Computed values

Q: What does r²SCAN give for HfTaC (201) (space group #62)?
A: The work function is 4.0 eV.